crystal; case; theory; remark; excess s-electron population in the atomic sphere over that of the same atom in the absence of the defect
amorphous 4:1:1 indium-gallium-zinc oxide; "In atom (with a share of the trapped electrons; neighbours O at 2.05, 2.19, 2.28 and 2.47 Å; nearest metal In at 2.89 Å; 5.79 Å from the defect) at interstitial H (charge -1; as a hydroxyl; nearest metals In at 2.6 Å, In at 2.7 Å, In at 2.8 Å, Zn at 3.2 Å and In at 3.2 Å)"; r²SCAN; "a learned potential made the glass; it may ionize in a larger cell; metals trap two of the electrons, and in HSE06 such forms are almost never as stable as charge +1"; 0.16
amorphous 1:4:1 indium-gallium-zinc oxide; "Ga atom (with a share of the trapped electrons; neighbours O at 1.85, 1.91 and 1.92 Å; nearest metal Ga at 2.37 Å; 1.66 Å from the defect) at an O vacancy holding one H (charge -1; as H on metal; the missing O was bonded to 3 Ga; nearest metals Ga at 1.7 Å, Ga at 1.7 Å, Ga at 1.7 Å, Ga at 3.5 Å and Ga at 3.7 Å)"; r²SCAN; "a learned potential made the glass; metals trap two of the electrons, and in HSE06 such forms are almost never as stable as charge +1"; 0.16